## triclinic CuGa2SeS3 (space group #1)
r2SCAN results
logarithmic volume derivative of the magnetic moment: 2.96
K: 36.8 GPa

## hexagonal V3MoS6 (space group #182)
r2SCAN results
logarithmic volume derivative of the magnetic moment: 9.03
K: 91.3 GPa

## hexagonal ScMn6Ga2Ge4 (space group #187)
r2SCAN results
logarithmic volume derivative of the magnetic moment: 1.30
K: 88.5 GPa

## cubic HfFe4Pt (space group #216)
r2SCAN results
logarithmic volume derivative of the magnetic moment: 0.77
K: 180 GPa

## monoclinic BaLa4Mn5O15 (space group #12)
r2SCAN+U results
logarithmic volume derivative of the magnetic moment: 0.33
K: 176 GPa

## TiCo2Rh (space group P4/mmm)
r2SCAN results
logarithmic volume derivative of the magnetic moment: 0.67
K: 194 GPa

## trigonal chromium(III) sulfide (space group #163)
r2SCAN results
logarithmic volume derivative of the magnetic moment: 0.41
K: 73.9 GPa

## Ce3In (space group Pm-3m)
r2SCAN results
logarithmic volume derivative of the magnetic moment: 1.54
K: 36.7 GPa

## orthorhombic Sc3Si (space group #62)
r2SCAN results
logarithmic volume derivative of the magnetic moment: 0.44
K: 75.3 GPa

## tetragonal Sc3ZrCu4 (space group #123)
r2SCAN results
logarithmic volume derivative of the magnetic moment: -0.08
K: 101 GPa

## tetragonal NbFePt6 (space group #123)
r2SCAN results
logarithmic volume derivative of the magnetic moment: 0.26
K: 256 GPa

## tetragonal MnRh6Sn (space group #123)
r2SCAN results
logarithmic volume derivative of the magnetic moment: 0.83
K: 222 GPa

## orthorhombic YCr6Si6 (space group #38)
r2SCAN results
logarithmic volume derivative of the magnetic moment: 3.57
K: 85.0 GPa

## monoclinic Ba4Sr2Pd (space group #12)
r2SCAN results
logarithmic volume derivative of the magnetic moment: -0.10
K: 10.6 GPa

## tetragonal Ca5Zn2Al (space group #140)
r2SCAN results
logarithmic volume derivative of the magnetic moment: -0.88
K: 30.7 GPa

## CrMn2Ru (space group Fm-3m)
r2SCAN results
logarithmic volume derivative of the magnetic moment: 0.74
K: 143 GPa

## tetragonal TiNiZn5 (space group #123)
r2SCAN results
logarithmic volume derivative of the magnetic moment: 2.44
K: 111 GPa

## Mn4SiAsP2 (space group Pmm2)
r2SCAN results
logarithmic volume derivative of the magnetic moment: 1.07
K: 84.9 GPa

## monoclinic FeNbTe2 (space group #14)
r2SCAN+rVV10 results
logarithmic volume derivative of the magnetic moment: 0.59
K: 31.2 GPa

## FePd3Pt4 (space group I4/mmm)
r2SCAN results
logarithmic volume derivative of the magnetic moment: 0.47
K: 224 GPa

## monoclinic CoInNbS3 (space group #11)
r2SCAN results
logarithmic volume derivative of the magnetic moment: 1.03
K: 28.8 GPa

## rhombohedral LaSc2Co9 (space group #166)
r2SCAN results
logarithmic volume derivative of the magnetic moment: 0.92
K: 127 GPa

## monoclinic Nb3Mn8In (space group #8)
r2SCAN results
logarithmic volume derivative of the magnetic moment: 1.60
K: 88.9 GPa

## orthorhombic MoFe2B4 (space group #71)
r2SCAN results
logarithmic volume derivative of the magnetic moment: 2.36
K: 260 GPa